Calculated properties

Formula & Space group & Case & Theory & Remark & Result \\
\hline
Sc₂AsSb (1 1 0) & No. 123 & 16.9 Å thick & DFT-r2SCAN & - & average DOS within approximately ±0.2 eV of the Fermi level 0.079 states/eV per atom \\
Au₂Ag₃ (0 0 1) & No. 12 & 4.5 Å thick & DFT-HSE06 & - & average DOS within approximately ±0.2 eV of the Fermi level 0.193 states/eV per atom \\
HfAu₅ (0 1 0) & No. 65 & 12.0 Å thick & DFT-HSE06 & - & average DOS within approximately ±0.2 eV of the Fermi level 0.403 states/eV per atom \\
Hf₄C₃ (112̄0) & No. 166 & 8.2 Å thick & DFT-PBEsol & - & average DOS within approximately ±0.2 eV of the Fermi level 0.480 states/eV per atom \\
Sr₂MgIn₂ (1 0 0) & No. 127 & 15.8 Å thick & vdW-DF2 & - & average DOS within approximately ±0.2 eV of the Fermi level 0.917 states/eV per atom \\
BaCu₂In & No. 194 & - & DFT-r2SCAN & - & average DOS within approximately ±0.2 eV of the Fermi level 0.563 states/eV per atom \\
La₄As₂TeS (1 1 0) & No. 74 & 12.2 Å thick & DFT-r2SCAN & - & average DOS within approximately ±0.2 eV of the Fermi level 0.371 states/eV per atom \\
Co₂ZnSi (1 1 0) & No. 225 & 3.9 Å thick & DFT-PBEsol & doubtful: the average over energy may be far from the value at the Fermi level itself, and can even change the other way & average DOS within approximately ±0.2 eV of the Fermi level 1.497 states/eV per atom \\
FeIr2Pt & - & (100) film, about 8 Å thick, with Co for the outermost Fe & DFT-HSE06 & - & average DOS within approximately ±0.2 eV of the Fermi level 0.494 states/eV per atom; spin polarization near EF -3.05 %; largest single-site spin moment (m_max) 3.637 μB \\
BaMgAl₂Si (0 1 0) & No. 44 & 9.2 Å thick & r²SCAN+D3(BJ) & doubtful & average DOS within approximately ±0.2 eV of the Fermi level 0.569 states/eV per atom \\
LaPd₂Ga & No. 194 & - & r²SCAN+SOC & - & average DOS within approximately ±0.2 eV of the Fermi level 0.508 states/eV per atom \\
Au₃InGaSb (1 0 0) & No. 11 & 7.7 Å thick & r²SCAN+D3(BJ) & doubtful & average DOS within approximately ±0.2 eV of the Fermi level 0.334 states/eV per atom \\